Computed values

Q: What does r²SCAN+rVV10 give for the reaction Zr-O + H2O → Zr-OH + H-O of one molecule with one Zr-O bond in vitreous ZrO₂ (for one 2.05 Å Zr–O linkage taken as typical, its attacked Zr having 7 bonds to O and its outgoing O bridging 3 Zr at 98° and 140° to the linkage, computed at the transition state) (remark: a learned potential made the glass; other bonds change too; the attacked bond doesn't fully break)?
A: The Bader atomic charge Q of the attacked zirconium centre is 2.65 e, the Bader charge on the leaving O atom is -1.34 e, the AIM charge on the oxygen atom from the reactant molecule is -1.35 e and the transferred-H Bader charge is 0.64 e.

Task: estimate the r²SCAN+rVV10 result for the reaction Zr-O + H2O → Zr-OH + H-O of one molecule with one Zr-O bond in amorphous Zr2Al2O7 (at one 2.28 Å bond picked as typical, with the attacked Zr bonded to 8 O, and the leaving O to 2 Al and 2 Zr at angles of 99°, 102° and 135° to the bond, at the transition state) (remark: a learned potential made the glass; other bonds change too; the highest of 2 saddles; the attacked bond doesn't fully break; a higher saddle may lie on the way).
Answer: Bader atomic charge Q of the attacked zirconium centre 2.65 e, Bader charge on the leaving O atom -1.51 e, AIM charge on the oxygen atom from the reactant molecule -1.30 e and transferred-H Bader charge 0.62 e